Formula	Space group	Case	Functional	Result
zinc-blende CdSe	F-43m	+3% uniaxial strain along [110]	PBEsol	lowest optical phonon at the zone centre (negative if imaginary) 161.2 cm⁻¹
Mn2P	I4/mcm, #140	-	PBEsol+DMFT	largest lasting moment of a d shell in the paramagnet 0.748 μB; largest instantaneous moment of a d shell 2.081 μB; mass enhancement of the quasiparticles 1.880
Ta3S2	I4/mmm, #139	-	rVV10	elastic constant C33 60.97 GPa; elastic constant C44 23.87 GPa; Poisson's ratio (Hill average) 0.225
NiScSrAs2	I-4m2, #119	-	SCAN+rVV10	calculated band gap 0.00 eV